Computed values

- TaHCp2 adsorbed on N-terminated ε-TaN(10-11): rev-vdW-DF2 (remark: a pose with a barely broken bond is lower; some starts fell apart, so it may be short-lived) shortest Ta–N bond length between adsorbate and surface 2.08 angstrom, nearest-neighbor distance from adsorbate Ta to surface Ta 2.85 angstrom, shortest C–Ta bond length between adsorbate and surface 2.35 angstrom, shortest H–Ta bond length between adsorbate and surface 2.00 angstrom, longest intra-adsorbate Ta-C bond length 2.48 angstrom, largest C-C bond length inside the adsorbate 1.55 angstrom